{"compound": "ReMo3S3Se2Te3", "space_group": "Cm", "method": "SevenNet-l3i5 (machine-learned potential)", "remark": "doubtful: it includes the strain energy of another functional's geometry", "mixing enthalpy with respect to Cm Mo4S3Se2Te3 and Cm Re4S3Se2Te3 [meV atom⁻¹]": 1.202}